RPBE on rescaled rev-vdW-DF2 geometries gives Si in place of one Al atom 2.8 Å below the Al-terminated RuAl(100) surface (remark: the same calculation in rev-vdW-DF2 missed its lab check on pure metals) a formation energy of substitutional Si on the Al site (referenced to the elemental solids) of -0.15 eV and a segregation energy relative to the equivalent site 5.8 Å below the surface (negative if this site is favored) of 0.21 eV.

rev-vdW-DF2 predicts that Ru/Si-terminated CsCl-type RuSi(110) with one Ru atom replaced by Ag at a depth of 0.2 Å (remark: this method missed its lab check on pure metals) has a formation energy of substitutional Ag on the Ru site (referenced to the elemental solids) of 1.03 eV.

rev-vdW-DF2 gives Hf_Ru in the outermost atomic layer of Ru(0001) (remark: this method missed its lab check on pure metals) a formation energy of substitutional Hf on the Ru site (referenced to the elemental solids) of -1.63 eV and a segregation energy relative to the equivalent site 4.2 Å below the surface (negative if this site is favored) of -1.08 eV.

r²SCAN+rVV10 on rescaled rev-vdW-DF2 geometries gives In in place of one Mo atom in the top plane of the Mo(100) surface (remark: the same calculation in rev-vdW-DF2 missed its lab check on pure metals) a substitution energy E_sub with InH3 gas minus 3/2 H2 as the In reservoir and solid Mo as the Mo reservoir of -3.74 eV and a segregation energy relative to the equivalent site 4.6 Å below the surface (negative if this site is favored) of -2.95 eV.